DFT results

SiC in F-43m, in biaxial tension in (111), equal strains in the plane, free along its normal | DFT-r2SCAN | volume strain εV at 12% in-plane biaxial strain 23.3 % | volume strain εV at 14% in-plane biaxial strain 27.5 % | volume strain εV at 16% in-plane biaxial strain 31.8 % | volume strain εV at 18% in-plane biaxial strain 36.1 % | volume strain εV at 20% in-plane biaxial strain 40.5 % | volume strain εV at 22% in-plane biaxial strain 45.0 %
AlAs in F4̄3m, cubic, uniaxial strain ⊥ (100), zero transverse strain | DFT-r2SCAN | volume strain εV in tension at ε = 18% 18.0 % | volume strain εV in tension at ε = 21% 21.0 % | volume strain εV in tension at ε = 24% 24.0 % | volume strain εV in tension at ε = 27% 27.0 % | volume strain εV in tension at ε = 30% 30.0 % | volume strain εV in tension at ε = 33% 33.0 %